Computed values

When a W-for-In substitution (WIn) in ZnInGaO₄ in R3m (ordered model, q = +3) is calculated with PBEsol (remark: its small supercell probably lowers the symmetry), the interatomic distance r(W–O) to the 6th closest O atom is 2.01 Å and the W–O stretching force constant for the 6th nearest O atom is 3.8 eV/Å².